DFT results

GeTe (germanium telluride) (space group No. 194) by r²SCAN (remark: doubtful: it includes the strain energy of another functional's geometry) -> ΔE_f 0.07 eV per atom; vs lab value: GeTe (R3m): formation enthalpy -33.4 kJ/mol (298 K)